Calculated properties

r²SCAN predicts that BaNiSn2Ge in I4mm, #107 has a 11 component of the elastic stiffness tensor in Voigt notation of 115 GPa, a 12 component of the elastic stiffness tensor in Voigt notation of 42.8 GPa, a 13 component of the elastic stiffness tensor in Voigt notation of 41.6 GPa, a 33 component of the elastic stiffness tensor in Voigt notation of 119 GPa, a 44 component of the elastic stiffness tensor in Voigt notation of 41.8 GPa and a 66 component of the elastic stiffness tensor in Voigt notation of 43.0 GPa. r2SCAN+rVV10 gives Li2(N2H4)(BH4)2 in P212121, #19 a 11 component of the elastic stiffness tensor in Voigt notation of 40.8 GPa, a 12 component of the elastic stiffness tensor in Voigt notation of 13.5 GPa, a 13 component of the elastic stiffness tensor in Voigt notation of 7.6 GPa, a 22 component of the elastic stiffness tensor in Voigt notation of 33.4 GPa, a 23 component of the elastic stiffness tensor in Voigt notation of 6.6 GPa and a 33 component of the elastic stiffness tensor in Voigt notation of 22.0 GPa. r²SCAN predicts that Ba3AgAl4 in Pmmn, #59 has a 11 component of the elastic stiffness tensor in Voigt notation of 47.3 GPa, a 12 component of the elastic stiffness tensor in Voigt notation of 20.2 GPa, a 13 component of the elastic stiffness tensor in Voigt notation of 22.8 GPa, a 22 component of the elastic stiffness tensor in Voigt notation of 46.3 GPa, a 23 component of the elastic stiffness tensor in Voigt notation of 14.8 GPa and a 33 component of the elastic stiffness tensor in Voigt notation of 69.0 GPa. r2SCAN+rVV10 predicts that BaAg2SiTeS3 in P1 has a 45 component of the elastic stiffness tensor in Voigt notation of 2.7 GPa, a 46 component of the elastic stiffness tensor in Voigt notation of -5.0 GPa and a 56 component of the elastic stiffness tensor in Voigt notation of -0.2 GPa.